compound	case	functional	remark	quadrupole coupling C_Q of ¹⁷O [MHz]	field-gradient asymmetry η
amorphous InGaZnO4 of low density (5.24 g/cm³)	O atom (neighbours Ga at 1.83 Å (which has 4 O), Zn at 1.90 Å (3 O), In at 2.08 Å (6 O); 2.93 Å from the defect) at an O vacancy (charge 0; the missing O was bonded to 2 Ga and 2 Zn; nearest metals Ga at 1.5 Å, Ga at 1.6 Å, Zn at 2.5 Å, Zn at 3.3 Å and Zn at 3.6 Å)	HSE06 on r²SCAN geometries	such values missed their lab check; a learned potential made the glass	4.21	0.58